DFT results

According to LDA, a sheet of InGaSe2 (P-3m1) (3 layers) has an energy of cleavage of 0.15 J/m^2.
According to PBE+D3(BJ), a two-dimensional (2D) nanosheet of rhombohedral WSeTe (R3m, #160) (1 layer) has an energy of cleavage of 0.61 J/m^2.
At the r²SCAN+rVV10 level, a two-dimensional (2D) nanosheet of trigonal Sn2GeSe6 (P-31m, #162) (1 layer) shows an energy of cleavage of 0.27 J/m^2.
At the PBE+D3(BJ) level, a two-dimensional (2D) nanosheet of monoclinic Bi3SbSeTe5 (Pm, #6) (1 layer) shows an energy of cleavage of 0.44 J/m^2.
According to PET-OMat-S+D3(BJ) (machine-learned potential), a two-dimensional (2D) nanosheet of monoclinic SnSSe (C2/m, #12) (2 layers) has an energy of cleavage of 0.35 J/m^2.
According to PBE+D3(BJ), a sheet of As2S3 (P21/c) (2 layers) has an energy of cleavage of 0.41 J/m^2.
At the PBE+D3(BJ) level, a two-dimensional (2D) nanosheet of orthorhombic Ti2N2FBr (Pmm2, #25) (1 layer) shows an energy of cleavage of 0.33 J/m^2.
At the PBE+D3 level, a two-dimensional (2D) nanosheet of monoclinic arsenic selenide (P21/c, #14) (3 layers) shows an energy of cleavage of 0.38 J/m^2.
At the PET-OMat-S+D3(BJ) (machine-learned potential) level, a sheet of Sb4SSeTe4 (C2/m) (1 layer) shows an energy of cleavage of 0.37 J/m^2.
At the PBE+D3(BJ) level, a two-dimensional (2D) nanosheet of monoclinic ordered MoS0.75Te1.25 (Pm, #6) (1 layer) shows an energy of cleavage of 0.46 J/m^2.
At the PBE+rVV10L level, a two-dimensional (2D) nanosheet of 3R-molybdenum disulphide (R3m, #160) (3 layers) shows an energy of cleavage of 0.33 J/m^2.
According to r²SCAN+D3(BJ), a two-dimensional (2D) nanosheet of monoclinic ordered SnPtS3.5Se0.5 (Cm, #8) (2 layers) has an energy of cleavage of 0.32 J/m^2.
At the PBE+D3(BJ) level, a sheet of MgSn3O4 (Amm2) (2 layers) shows an energy of cleavage of 0.50 J/m^2.
According to PBE+D3(BJ), a two-dimensional (2D) nanosheet of hexagonal ordered GaTe0.5Se0.5 (P63mc, #186) (1 layer) has an energy of cleavage of 0.31 J/m^2.
According to r²SCAN+D3(BJ), a two-dimensional (2D) nanosheet of P-gold monobromide (4 layers) has an energy of cleavage of 0.28 J/m^2.
According to PET-OMat-S+D3(BJ) (machine-learned potential), a sheet of Bi2Sb2SeTe5 (Pm) (1 layer) has an energy of cleavage of 0.39 J/m^2.
At the LDA level, a two-dimensional (2D) nanosheet of hexagonal germanium carbide (P63/mmc, #194) (1 layer) shows an energy of cleavage of 0.21 J/m^2.
According to PBE+D3(BJ), a sheet of In2SeS (R3m) (4 layers) has an energy of cleavage of 0.31 J/m^2.
According to optB88-vdW, a two-dimensional (2D) nanosheet of 1T-titanium diselenide (P-3m1, #164) (2 layers) has an energy of cleavage of 0.43 J/m^2.
According to PBE+D3(BJ), a two-dimensional (2D) nanosheet of monoclinic VPtSe2Te2 (Cm, #8) (1 layer) has an energy of cleavage of 0.62 J/m^2.
According to PBE+D3(BJ), a sheet of Sb8Se5STe6 (P1) (2 layers) (remark: doubtful) has an energy of cleavage of 0.39 J/m^2.
At the r²SCAN+D3(BJ) level, a two-dimensional (2D) nanosheet of monoclinic ordered SnS0.5Se1.5 (P21/m, #11) (2 layers) shows an energy of cleavage of 0.30 J/m^2.
At the rVV10 level, a two-dimensional (2D) nanosheet of monoclinic ZrSnS4 (P2/m, #10) (5 layers) shows an energy of cleavage of 0.38 J/m^2.
At the PBE+D3(BJ) level, a sheet of WTe2 (Pmn21) (1 layer) shows an energy of cleavage of 0.57 J/m^2.
According to r²SCAN+D3(BJ), a sheet of 1T-TaS2 (P-3m1) (5 layers) has an energy of cleavage of 0.49 J/m^2.
According to BLYP+D3, a two-dimensional (2D) nanosheet of rhombohedral Zn2PBr (R3m, #160) (1 layer) has an energy of cleavage of 0.45 J/m^2.
At the PBE+D3(BJ) level, a two-dimensional (2D) nanosheet of 6H-cadmium(II) iodide (P-3m1, #164) (3 layers) shows an energy of cleavage of 0.23 J/m^2.
At the PET-OMat-S+D3(BJ) (machine-learned potential) level, a two-dimensional (2D) nanosheet of monoclinic Cd2HgCl6 (C2/m, #12) (1 layer) shows an energy of cleavage of 0.19 J/m^2.
At the PBEsol+D3 level, a two-dimensional (2D) nanosheet of orthorhombic stannous oxide (Pmn21, #31) (2 layers) shows an energy of cleavage of 0.56 J/m^2.
At the optB88-vdW level, a two-dimensional (2D) nanosheet of orthorhombic boron nitride (Fmm2, #42) (5 layers) shows an energy of cleavage of 0.46 J/m^2.
At the MACE-MPA-0+D3(BJ) (machine-learned potential) level, a two-dimensional (2D) nanosheet of orthorhombic ZnTiO2Cl2 (Pmm2, #25) (2 layers) shows an energy of cleavage of 0.19 J/m^2.
At the PBE+D3(BJ) level, a two-dimensional (2D) nanosheet of rhombohedral Y2GeI2 (R-3m, #166) (3 layers) shows an energy of cleavage of 0.26 J/m^2.